Computed values

Zn3Ag in contact with a-HfO2 | r2SCAN (remark: a learned potential made the glass) | work function of the separated electrode 4.17 eV | unrelaxed interfacial separation energy per unit area 0.779 J m-2